First-principles data

We ran DFT (PBEsol) on tetragonal PSn (remark: without LO-TO splitting) and found that its ω$_{max}$(Γ) is 226 cm-1. When BeS$_4$Zn$_3$ (P-43m) is calculated with PBEsol+D3(BJ), the formation enthalpy is -0.93 eV per atom. When Li$_2$PbSb$_2$Sr (P-3m1) is calculated with HSE06 hybrid DFT, the calculated smallest direct gap is 1.259 eV and the median energy of optical excitations is 2.456 eV. When CrMn$_2$Pt (P4/mmm) is calculated with PBEsol+SOC (remark: doubtful), the calculated band gap E$_g$ is 0.00 eV. When AsO$_3$Sc (R3m) is calculated with PET-MAD-S 1.6 (machine-learned potential), the elastic stiffness coefficient c$_{44}$ is 24.88 GPa, the Poisson's ratio (Hill) is 0.338, the polycrystalline longitudinal elastic wave velocity v$_l$ is 5.968 km s⁻¹, the shear sound speed (polycrystalline) is 2.951 km s⁻¹ and the Debye temperature from elastic constants is 404.4 K. We ran r2SCAN+rVV10 on GeNiPd (P4/nmm) (uniaxial [001] strain of +1%) and found that its N(E) within ~0.2 eV of E$_F$ is 0.164 states/eV per atom, its energy relative to the unstrained structure is 0.916 meV atom⁻¹ and its applied uniaxial stress (σ > 0 for tension) is 2.127 GPa. When BaSrAg2Sb2 (P-3m1) is calculated with TASK, the calculated smallest direct gap is 0.958 eV. We ran r2SCAN meta-GGA on AgIn2AsSe2 (I-4m2) (on the lattice of AgIn2PSe2) and found that its nearest-neighbor distance averaged over all atoms is 2.605 Å and its As-site bond length averaged over the 4 nearest neighbours is 2.601 Å.